First-principles data

ordered Zn0.25Cd0.75S (P-43m), P-42m order by GGA-PBEsol (remark: doubtful: it includes the strain energy of another functional's geometry) -> relative energy vs. P-43m ordering 0.016 meV per atom